First-principles data

Q: What does binary-encounter-Bethe (BEB) theory on G0W0 levels//ωB97X-D3(BJ) give for gaseous SiI(NMe2)3 (name: tris(dimethylamino)iodosilane) (remark: this method missed its lab check)?
A: The maximum total EI cross section is 34.6 Å².